{"formula": "AgPS", "sg": "Pnma", "case": "biaxially strained by -2.4% in the (001) plane", "xc": "PET-OMAD-S (machine-learned potential)", "lowest optical-branch frequency at the BZ center (negative for an imaginary mode) [cm-1]": 31.84}